Computed values

Task: estimate the r2SCAN result for ordered Mn3Fe2Ge2.5Si0.5 (Cm, no. 8).
Answer: modulus of rigidity (G) 69 GPa and Young's modulus of elasticity 167 GPa